First-principles data

* NaLiNb$_2$O$_6$ (space group R3, #146), +1.6% biaxial strain in the (0001) plane, other dimensions held: DFT (PBE) mean distance to the nearest neighbour 1.988 Å, shortest distance from Li to its first shell of neighbours 2.293 Å, longest distance from Li to its first shell of neighbours 2.348 Å
* Ge$_2$MoCrTe$_6$, nanosheet, +2% biaxial strain in its plane: DFT (PBE) mean distance to the nearest neighbour 2.644 Å, height between the outermost atoms 3.411 Å, shortest distance from Ge to its first shell of neighbours 2.417 Å, longest distance from Ge to its first shell of neighbours 2.657 Å
* Sn$_2$HfSiO$_8$ (space group R3m, #160), on the lattice of Sn2GeSiO8: r2SCAN meta-GGA mean distance to the nearest neighbour 1.740 Å, mean distance from the Hf site to its 4 nearest neighbours 1.858 Å
* SnGeSe$_2$ (space group Pmn2$_1$, #31), -2.25% biaxial strain in the (010) plane, other dimensions held: rev-vdW-DF2 mean distance to the nearest neighbour 2.691 Å, shortest distance from Sn to its first shell of neighbours 2.794 Å, longest distance from Sn to its first shell of neighbours 2.795 Å
* In2TeS (space group Fmmm), +3.6% shear strain between [100] and [010]: DFT-LDA mean distance to the nearest neighbour 2.767 Å, shortest distance from Te to its first shell of neighbours 2.792 Å, longest distance from Te to its first shell of neighbours 2.793 Å
* ZnHgSeTe (space group Pmm2, #25), +4.5% biaxial strain in the (001) plane, other dimensions held: DFT (PBE) mean distance to the nearest neighbour 2.706 Å, shortest distance from Te to its first shell of neighbours 2.750 Å, longest distance from Te to its first shell of neighbours 2.908 Å
* Hf$_3$AuZn$_2$ (space group P$\bar{3}$m1, #164), +3% uniaxial strain along [0001], other dimensions held: DFT (PBEsol) mean distance to the nearest neighbour 2.863 Å, shortest distance from Au to its first shell of neighbours 2.877 Å, longest distance from Au to its first shell of neighbours 2.948 Å
* PbSrHf2O6 (space group P4/mmm), on the lattice of BaSrHf2O6: DFT (PBEsol) mean distance to the nearest neighbour 2.227 Å, mean distance from the Pb site to its 12 nearest neighbours 2.935 Å
* rhombohedral BaTiO$_3$ (space group R3m, #160), +2% biaxial strain in the (0001) plane, other dimensions held: DFT (PBE) mean distance to the nearest neighbour 2.054 Å, shortest distance from Ti to its first shell of neighbours 1.865 Å, longest distance from Ti to its first shell of neighbours 1.865 Å
* AuScO$_2$ (space group P4/mmm, #123), on the lattice of AuAlO2: r2SCAN+D3(BJ) mean distance to the nearest neighbour 2.004 Å, mean distance from the Sc site to its 4 nearest neighbours 1.794 Å
* TaPtAs$_2$Br$_2$ (space group Pm, #6), +1% uniaxial strain along [010], other dimensions held: PBE+D3(BJ) mean distance to the nearest neighbour 2.581 Å, shortest distance from Ta to its first shell of neighbours 2.610 Å, longest distance from Ta to its first shell of neighbours 2.875 Å
* NaLiSb$_2$Se$_4$ (space group Pmm2, #25), +2% uniaxial strain along [001], other dimensions held: r2SCAN meta-GGA mean distance to the nearest neighbour 2.760 Å, shortest distance from Li to its first shell of neighbours 2.654 Å, longest distance from Li to its first shell of neighbours 2.863 Å